LiGaSTe in Cc, monoclinic; r2SCAN meta-GGA (remark: doubtful); electron effective mass 0.53 electron masses
Li2LaYTe4 in P2/m, monoclinic; DFT (PBEsol) (remark: doubtful); electron effective mass 0.38 electron masses
HgZn2SeTe2 in Imm2, orthorhombic; r2SCAN meta-GGA; electron effective mass 0.07 electron masses
GaIn4P2As3 in Imm2, orthorhombic; r2SCAN meta-GGA; electron effective mass 0.04 electron masses